Computed values

When LiAlSn2O6 (space group Pmm2) is calculated with LAK (remark: doubtful: it includes the strain energy of another functional's geometry), the E_f is -2.0 eV atom⁻¹. When Fe1 N1 O4 (space group Cmcm, no. 63) is calculated with PBE+U, the E_f is -0.8 eV atom⁻¹. We ran PBE on B2 Ga2 N3 P1 (space group Pmm2, no. 25) (remark: doubtful: it includes the strain energy of another functional's geometry) and found that its E_f is 0.1 eV atom⁻¹. When WMoO₆ (tungsten molybdenum oxide) (space group Pmm2, no. 25) is calculated with r2SCAN (remark: doubtful: it includes the strain energy of another functional's geometry), the E_f is -2.2 eV atom⁻¹. When Nb2CN (space group Fd-3m) is calculated with PBEsol, the E_f is -1.0 eV atom⁻¹. When GeSb2Se2Te2 (space group Pmm2) is calculated with optB88-vdW, the E_f is -0.1 eV atom⁻¹. We ran r2SCAN on SrAl2ZrO6 (space group P4/mmm) and found that its E_f is -3.3 eV atom⁻¹. When GaInAsN (space group Pmm2) is calculated with PET-OMat-S (machine-learned potential), the E_f is 0.0 eV atom⁻¹. When La₂YAlO₆ (lanthanum yttrium aluminum oxide) (space group P4/mmm, no. 123) is calculated with MACE-MPA-0 (machine-learned potential), the E_f is -3.2 eV atom⁻¹. When the Rh-Ni-Cu compound RhNi₂Cu₂ (space group I4/mmm, no. 139) is calculated with vdW-DF-C09 (remark: doubtful: it includes the strain energy of another functional's geometry), the E_f is 0.1 eV atom⁻¹. We ran r2SCAN on hexagonal GaP (remark: doubtful: it includes the strain energy of another functional's geometry) and found that its E_f is -0.5 eV atom⁻¹. In experiments on GaP (F-43m), the formation enthalpy is -103.8 kJ/mol (from red phosphorus). We ran rev-vdW-DF2 on In₃Na₅O₄ (indium sodium oxide) (space group Cm, no. 8) and found that its E_f is -1.0 eV atom⁻¹.